Simulation summary

Calculations on Ga3P2Sb (Cm, #8) with r²SCAN yield an average distance from Ga to its 4 nearest neighbors of 2.462 angstrom. Calculations on Ga substituting for Zn in CuZnAs (F-43m) (1 in 8) with HSE06 yield an electronic density of states near the Fermi level (within about 0.4 eV) of 0.187 states/eV per atom. With r²SCAN, we obtain for a neutral zinc-on-iridium antisite (next to 4 Cu and 8 Ir) in Ir2CuZn (P4mm, #99) (32-atom cell) an electronic density of states near the Fermi level (within about 0.4 eV) of 0.625 states/eV per atom. Calculations on the Sc5AsTe5 (100) surface (C2/m, #12) (6.0 Å film) with SOGGA (remark: doubtful: it includes the strain energy of another functional's geometry) yield a surface formation energy of 1.12 J/m^2. Calculations on TaWMo2N4 (C2, #5) with MS1 yield an electronic density of states near the Fermi level (within about 0.4 eV) of 0.499 states/eV per atom. With DD-r2SCANH, we obtain for Ba5Bi2O2 (P4/mmm) a theoretical largest spacing between adjacent energy levels near the Fermi level of 0.982 eV and a theoretical energy gap between occupied and unoccupied states of 0.982 eV. Calculations on a vanadium-on-cadmium substitution in MgCdHgTe3 (P-4m2, #115) (1 in 4) with r²SCAN yield a total magnetization of the cell of 2.999 μB and a largest single-site spin moment (m_max) of 2.554 μB. Calculations on V9Zn2Si16 (P1, #1) (close pair) with HSE06 (remark: doubtful: it includes the strain energy of another functional's geometry) yield an E(pair) − E(isolated defects) of 0.148 eV. Calculations on the CaHgBr2 (11-20) surface (R-3m, #166) (18.7 Å film) with HSE12s+SOC (remark: doubtful: it includes the strain energy of another functional's geometry) yield a surface formation energy of 0.25 J/m^2. With HISS, we obtain for CuTi2O5 (C2/c, #15) a theoretical largest spacing between adjacent energy levels near the Fermi level of 4.487 eV, a theoretical energy gap between occupied and unoccupied states of 4.487 eV and a largest single-site spin moment (m_max) of 0.800 μB. With PBEsol, we obtain for a niobium-on-tungsten substitution in Fr2WF6 (Fm-3m, #225) (1 in 4) a substitutional energy of -3.74 eV. Calculations on the (010) surface of In3As2Sb (Cmc21) (11.4 Å film) with LDA yield an electron affinity χ of 4.55 eV.